DFT results

Si₃Ge (P-4m2) doped with arsenic to 3.8×10²⁰ cm⁻³ (3.12% of the germanium sites), ordered alloy, periodic array of neutral dopants, at the undoped r2SCAN lattice, no spin-orbit coupling by r²SCAN (remark: the same calculation in HSE06 missed its lab check; the sampled k-points may miss some valleys) -> optical effective mass of the undoped host with the same number of electrons added in a jellium background 0.432 m_0, unscreened plasma frequency of the undoped host with the same number of electrons in a jellium background 1.10 eV
adsorbed layer of F atoms on Si-terminated CoSi₂(111), 1.12 nm² cell by RPBE//rev-vdW-DF2 (remark: not checked against measurements; lies above a mixture of thinner and denser layers in rev-vdW-DF2) -> adlayer formation energy per adsorbate at 3.6/nm², with gas-phase F₂ as the reference state -3.61 eV, adlayer formation energy per adsorbate at 5.4/nm², with gas-phase F₂ as the reference state -3.65 eV
normal Al-O bond near the interface of a-HfO₂ on a-Al₂O₃, 1.3 Å into the amorphous Al2O3 from interface 1, total charge 0, reaction: Al-O + H2 → Al-H + H-O by r²SCAN (remark: one path at one site in one model; the bonds that change differ from those named; not checked against measurements) -> forward activation energy 1.33 eV, back-reaction barrier, E_b,rev 0.35 eV, energy of reaction (final minus initial state) 0.99 eV
Mo on Al's site in a stack of amorphous Al2O3 between Mo(110) electrodes with 6.2 more O per nm², 1.9 Å from the electrode's outer plane at interface 1, at a site bonded to 5 O, 8.9×10¹³ per cm² by LAK (remark: one site in one model; includes another atom's leaving its site; includes a wider rearrangement of the stack; not checked against measurements) -> formation energy at the electrode's Fermi level (against bcc Mo and fcc Al) 2.27 eV
monoclinic HfO2 (P21/c), interstitial Cu, in the lowest form on its migration path by PBEsol (remark: not checked against measurements) -> defect relaxation volume in charge state +1 at E_F = E_VBM 5.3 Å3, charge-state +1 relaxation volume, Fermi level pinned to the conduction band edge 6.8 Å3
a bilayer of H-WSTe (Te-W-S from the bottom) on WSe2 midway between AbA BcB and AbA CaC stacking, sites lettered from the bottom, anions in capitals, strained to a common lattice by optB86b-vdW (remark: not checked against measurements; sensitive to the choice of valence shells) -> stacking energy relative to AbA BcB 11.32 meV per unit cell, interlayer distance between facing atomic planes 3.511 Å
the reaction SiF3CH3* → SiF2CH3* + F* on Ru(0001) by r2SCAN+rVV10//rev-vdW-DF2 (remark: not checked against measurements) -> surface reaction energy ΔE, each adsorbate in its own cell 0.08 eV
M-phase (P21/c) Hf₀.₅Zr₀.₅O₂ (010) film with 6 layers of metal ions and vacuum on both sides, Hf and Zr in alternate planes, 1×2 cell, bare by r2SCAN+rVV10 (remark: not checked against measurements; the k-mesh can miss a band edge) -> IP (average of both sides) 8.25 eV, electron affinity E_vac − E_C (avg. of both sides) 4.14 eV, calculated bandgap (counting any surface states) 4.12 eV
ordered In₀.₇₅Al₀.₂₅As (#215), Zn-for-Al substitution (ZnAl), an ordered alloy by HSE06 + a hydrogenic model with r2SCAN's band mass (remark: spin-orbit coupling matters here, and is left out; not checked against measurements) -> (0/-1) level relative to the valence band maximum 0.04 eV, (0/-1) level's depth below the conduction band minimum 0.99 eV
elementary step AlCl₂F* + * → AlCl₂* + F* on Al₃Ti(110) with Al termination by r2SCAN+rVV10//rev-vdW-DF2 (remark: the same calculation in rev-vdW-DF2 missed its lab check) -> intrinsic activation energy of the surface step, from the adsorbed reactant 0.70 eV, saddle-point energy with respect to the gaseous reactant -1.59 eV
amorphous InGaZnO₄ cooled from the melt at 3 K/ps, O atom (of a hydroxyl; neighbours Zn at 1.99 Å (which has 5 O), Zn at 2.00 Å (4 O), In at 2.24 Å (7 O); H at 0.984 Å; 0.98 Å from the defect) at interstitial H (charge -1; as a hydroxyl; nearest metals Ga at 2.4 Å, Zn at 2.5 Å, Zn at 2.6 Å, In at 2.7 Å and In at 2.8 Å) by HSE06 on r2SCAN geometries (remark: such values missed their lab check; a learned potential made the glass; metals trap two of the electrons, and in HSE06 such forms are almost never as stable as charge +1; includes a lasting rearrangement of the glass) -> ¹⁷O C_Q -5.14 MHz, EFG asymmetry parameter η 0.43
2H-WSe2 (P63/mmc), Sb on W's site by r2SCAN+rVV10 with HSE06 band edges (remark: such peaks were too low in GaN; this method missed its lab check on levels) -> emission peak energy for radiative electron capture in charge state 0 0.91 eV
monoclinic Ga₂O₃, Al-O pair (Al_Ga–Oᵢ), charge -1, spin 1/2, on the Ga site with 6 O at a mean 2.00 Å, about C1 symmetry, nucleus: Ga with 5 O at 1.87 to 2.00 Å, 2.0 Å from the atom with the most spin by HSE06 (remark: this charge is never the stable one; the isotropic part lacks core polarization) -> A_iso(⁶⁹Ga) -79.9 MHz, dipolar hyperfine coupling T(⁶⁹Ga) (A∥ = A_iso + 2T) -1.41 MHz
W (#229), isolated 0.67 nm thick (110) slab, 3 atomic layers, with 7 Cl atoms/nm² adsorbed in an ordered layer on the top face, 300 K, current along [1-1-1], by projection on atomic spheres by r²SCAN (remark: the adsorbed atoms are so close that they probably repel and overlap) -> fraction of the ballistic conductance carried by the adsorbed Cl atoms 3.1 %, ballistic conductance projected onto layer 1 from the top, normalized to the total 35.3 %, ballistic conductance projected onto layer 2 from the top, normalized to the total 19.6 %, ballistic conductance projected onto layer 3 from the top, normalized to the total 41.9 %
initially bare RuAl(110), after adsorbing 8.0 F per nm², 1.00 nm² cell by r2SCAN+rVV10 (remark: a rebuilt layer, which a real surface needn't reach; r2SCAN+rVV10's magnetism here may be an artefact) -> initial mean Bader charge of surface Al later bonded to 1 added F 1.72 e, ⟨q_Bader⟩ after modification, surface Al coordinated by 1 added F 1.92 e, initial mean bond distance to back-bonded Ru neighbors, intact bonds, for surface Al that takes up 1 added F 2.571 Å, avg. Al-Ru back bond length, modified surface, intact bonds, surface Al with 1 added F 2.551 Å
YAl3N4 (Cm), Ge on Y's site, an ordered alloy, in the growth that favours it most, with chemical potentials relative to the elements of 0 eV for Ge and -2.89 eV for Y by r2SCAN with HSE06 band edges (remark: the host itself is unstable; the chemical potentials are unsure; not checked against measurements) -> E_form at the VBM (q = +1) -3.94 eV, defect formation enthalpy with the Fermi energy at midgap -2.09 eV